First-principles data

Within HSE06, Ba3Te2O9 (P63/mmc) is found to have a calculated direct band gap of 4.49 eV.
Within derived from AMSET without the carriers' screening of phonons (r²SCAN's bands fitted to HSE06's, with spin-orbit coupling), and from the phonons' Boltzmann equation (r²SCAN+rVV10), CaPb4Te5 (I4/m) (temperature: 300) is found to have a p-type zT_max at 600 K with κ_lat extrapolated from 300 K of 1.21.
The (100) surface of CdZn2Se3 (Cmc21) was studied in r²SCAN+rVV10, where its surface energy equals 0.48 J/m2.
ScCs2P2O6ClF2 (P-3m1, #164) was studied in r²SCAN, where its calculated density equals 3.41 g cm⁻³ and its atomization energy per atom equals 5.17 eV per atom.
Within PBEsol, the (100) face of Cr3VB8 (Pm, #6) (nonmagnetic calculation) is found to have a surface energy of 3.38 J/m2.
B3AsSe2 (P-3m1, #164) was studied in HSE06, where its calculated energy gap equals 0.92 eV.
Zr4Hf2KAs3Te6 (Amm2, #38) was studied in r²SCAN, where its intraband plasma frequency for a-axis polarisation equals 0.32 eV, its plasma energy along the b direction equals 2.76 eV, its ħω_p,c equals 2.73 eV and its ω_p,mid/ω_p,min equals 8.4.
The (10-2) surface of SiP4Se2 (P-1) was studied in r²SCAN+rVV10, where its surface energy equals 0.46 J/m2.
Within r²SCAN, the (211) surface of Nb6InSb (Pm-3) is found to have a surface energy of 1.95 J/m2.
Within r²SCAN+rVV10, antimony selenide (P-3m1, #164) is found to have a calculated direct band gap of 0.26 eV. As measured, Sb2Se3 (orthorhombic, Pnma) has a smallest direct gap of 1.17 eV (298 K).
Within r²SCAN+U, PdNi3Tl4O14 (R-3m, #166) is found to have an enthalpy of formation of -0.79 eV per atom.
Within r²SCAN+U, with HSE06's ε∞, orthorhombic perovskite VCaO3 is found to have a highest Γ-point phonon frequency including LO–TO splitting of 833 cm⁻¹ and a maximum principal refractive index n_max of 2.47.